crystal, space group, method, remark, result, observed
CaNF, C2/m, r²SCAN, -, largest atomic magnetic moment 0.27 μB; magnetic polarization J 0.00 T; magnitude of the spin polarisation of the Fermi-level density of states 0.00 %; energetic preference for ferromagnetism over the lowest-lying alternative ordering -51 meV per magnetic atom, -
Fe5ZrGe, "P4/nmm, No. 129", r²SCAN, -, largest atomic magnetic moment 2.85 μB; magnetic polarization J 1.57 T; magnitude of the spin polarisation of the Fermi-level density of states 53 %; energetic preference for ferromagnetism over the lowest-lying alternative ordering 18 meV per magnetic atom, -
O1-CoO2, P-3m1, r²SCAN+U+rVV10, the magnetic order is undecided, largest atomic magnetic moment 1.04 μB; magnetic polarization J 0.00 T, -
WCrF6, "R32, No. 155", r²SCAN+U, -, largest atomic magnetic moment 2.38 μB; magnetic polarization J 0.00 T; energetic preference for ferromagnetism over the lowest-lying alternative ordering -7 meV per magnetic atom, -
Cr2Se2S, "C2/c, No. 15", r²SCAN+rVV10, the magnetic order is undecided, largest atomic magnetic moment 2.74 μB; magnetic polarization J 0.00 T; energetic preference for ferromagnetism over the lowest-lying alternative ordering -1 meV per magnetic atom, -
NiFe2O4, P4122, HSE06, -, largest atomic magnetic moment 3.98 μB; magnetic polarization J 0.32 T; energetic preference for ferromagnetism over the lowest-lying alternative ordering -198 meV per magnetic atom, "NiFe2O4 (Fd-3m): ordered moment 4.73 μB (for Fe, octahedral site, neutron diffraction); NiFe2O4 (trevorite, Fd-3m): saturation magnetisation 0.339 T"
TaMnBaO5, "C2/m, No. 12", r²SCAN+U, the magnetic order is undecided, largest atomic magnetic moment 4.26 μB; magnetic polarization J 0.22 T; energetic preference for ferromagnetism over the lowest-lying alternative ordering -8 meV per magnetic atom, -
BaMn3S4, P3121, HSE06, the magnetic order is undecided, largest atomic magnetic moment 4.31 μB; magnetic polarization J 0.10 T; energetic preference for ferromagnetism over the lowest-lying alternative ordering -93 meV per magnetic atom, -
FeB-type MnB, "Pnma, No. 62", r²SCAN, -, largest atomic magnetic moment 2.15 μB; magnetic polarization J 1.46 T; magnitude of the spin polarisation of the Fermi-level density of states 27 %; energetic preference for ferromagnetism over the lowest-lying alternative ordering 114 meV per magnetic atom, saturation moment per atom 0.96 μB (0 K)
RbCeHgO3, Amm2, r²SCAN, the magnetic order is undecided, largest atomic magnetic moment 0.10 μB; magnetic polarization J 0.00 T; magnitude of the spin polarisation of the Fermi-level density of states 1 %, -
Pd2VF7, P42/mnm, r²SCAN+U, -, largest atomic magnetic moment 1.46 μB; magnetic polarization J 0.00 T; energetic preference for ferromagnetism over the lowest-lying alternative ordering -18 meV per magnetic atom, -
NbMnBaO5, "P-1, No. 2", r²SCAN+U, -, largest atomic magnetic moment 3.33 μB; magnetic polarization J 0.00 T; energetic preference for ferromagnetism over the lowest-lying alternative ordering -12.4 meV per magnetic atom, -
RuCu3O5, "P21/c, No. 14", r²SCAN, -, largest atomic magnetic moment 0.91 μB; magnetic polarization J 0.00 T; energetic preference for ferromagnetism over the lowest-lying alternative ordering -69 meV per magnetic atom, -
CuAuO(SeO3), P-1, r²SCAN+rVV10, -, largest atomic magnetic moment 0.65 μB; magnetic polarization J 0.00 T; energetic preference for ferromagnetism over the lowest-lying alternative ordering -40 meV per magnetic atom, -
FeSrBa2N3, "P61, No. 169", r²SCAN, -, largest atomic magnetic moment 1.60 μB; magnetic polarization J 0.00 T; energetic preference for ferromagnetism over the lowest-lying alternative ordering -55 meV per magnetic atom, -
CoY4Si2, "Pnma, No. 62", r²SCAN, -, largest atomic magnetic moment 1.03 μB; magnetic polarization J 0.00 T; magnitude of the spin polarisation of the Fermi-level density of states 0.00 %; energetic preference for ferromagnetism over the lowest-lying alternative ordering -12 meV per magnetic atom, -
ZrMnSe3, "P21/m, No. 11", r²SCAN+rVV10, -, largest atomic magnetic moment 4.24 μB; magnetic polarization J 0.00 T; energetic preference for ferromagnetism over the lowest-lying alternative ordering -40 meV per magnetic atom, -
Ni4Co, "R-3m, No. 166", r²SCAN, -, largest atomic magnetic moment 1.99 μB; magnetic polarization J 1.06 T; magnitude of the spin polarisation of the Fermi-level density of states 76 %; energetic preference for ferromagnetism over the lowest-lying alternative ordering 22 meV per magnetic atom, "Ni0.8Co0.2 (alloy, fcc, Fm-3m): saturation magnetisation 0.91 T"
BiCrO4, I41md, r²SCAN+U, -, largest atomic magnetic moment 2.39 μB; magnetic polarization J 0.00 T; energetic preference for ferromagnetism over the lowest-lying alternative ordering -18 meV per magnetic atom, -
Fe2CoCa2N3, "Pccn, No. 56", r²SCAN, -, largest atomic magnetic moment 2.22 μB; magnetic polarization J 0.00 T; energetic preference for ferromagnetism over the lowest-lying alternative ordering -240 meV per magnetic atom, -
ScFeZn2O5, "Pc, No. 7", r²SCAN+U, -, largest atomic magnetic moment 3.81 μB; magnetic polarization J 0.00 T; energetic preference for ferromagnetism over the lowest-lying alternative ordering -129 meV per magnetic atom, -
RuIn2O5, "C2/c, No. 15", r²SCAN, -, largest atomic magnetic moment 1.02 μB; magnetic polarization J 0.00 T; energetic preference for ferromagnetism over the lowest-lying alternative ordering -111 meV per magnetic atom, -
CrAuCuO5, "P21/m, No. 11", r²SCAN+U, -, largest atomic magnetic moment 0.62 μB; magnetic polarization J 0.00 T; magnitude of the spin polarisation of the Fermi-level density of states 0.00 %; energetic preference for ferromagnetism over the lowest-lying alternative ordering -6 meV per magnetic atom, -
VMo2O5, P-1, r²SCAN+U, -, largest atomic magnetic moment 1.63 μB; magnetic polarization J 0.00 T; energetic preference for ferromagnetism over the lowest-lying alternative ordering -33 meV per magnetic atom, -